{"compound": "tetragonal MoWGe₂Si₂", "space_group": "P4mm, no. 99", "method": "GGA-PBEsol", "lowest optical phonon at the zone centre (negative if imaginary) [cm⁻¹]": 137.3, "resistivity from phonons at 300 K (in the basal plane) [μΩ cm]": 22.47, "resistivity from phonons at 300 K (along c) [μΩ cm]": 13.43, "electron-phonon coupling constant λ": 0.105, "electrons' mean free path at 300 K [nm]": 26.54}